Calculations on MgSeSn4Te4 [I4mm, #107] with HISS yield a computed band gap of 0.2 eV.
With hybrid DFT (HSE06), we obtain for H4KN2Na [Pm, #6] a computed band gap of 3.2 eV.
With SCAN, we obtain for BO4RbTi [F-43m, #216] a computed band gap of 4.5 eV.
With DFT (LDA), we obtain for C54 TiSi2 [Fddd] (-1.2% biaxial strain in the (001) plane) a computed band gap of 0.0 eV. When unstrained TiSi2 (face-centred orthorhombic, Fddd) is measured, the band gap is 0 eV (a metal, no gap).
Calculations on delafossite CuInO2 [R-3m] (+1.5% uniaxial strain along [11-20]) with hybrid DFT (HSE06) yield a computed band gap of 1.7 eV.
With DFT (r2SCAN), we obtain for Ru3V2Zn [P4/mmm, #123] (uniaxial strain ∥ [001]: -0.8%) a computed band gap of 0.0 eV.
Calculations on Al3B2As5 [Imm2] (+3% biaxial strain in the (100) plane) with LMBJ yield a computed band gap of 1.2 eV.
With DFT (LDA), we obtain for O9SnSr3Ti2 [P-3m1, #164] (uniaxial strain ∥ [11-20]: -3.6%) a computed band gap of 2.4 eV.